DFT results

compound	case	method	remark	log10 of the backward rate constant in s⁻¹ (300 °C, per site at unit coverages)
reaction Rh(cod)(Cp)* + O* → Rh(cod)* + cyclo[CH(O)CHCHCHCH]* on Rh(211)	cod: 1,5-cyclooctadiene	harmonic transition-state theory on RPBE//rev-vdW-DF2	only an estimate, as no saddle converged	-10.7
HCOOH(ads) → COOH(ads) + H(ads) on Ru(101̄5) at a C₂H₅ precoverage of 5.9 nm⁻²	surface cell area 1.35 nm²	harmonic transition-state theory on RPBE//rev-vdW-DF2	the layer rearranges into a lower form than its reference; the layer rearranges into a higher form than its reference, and a lower one may exist; the layer has a lower arrangement that the search missed; the search may have missed a lower arrangement of the layer	-1.3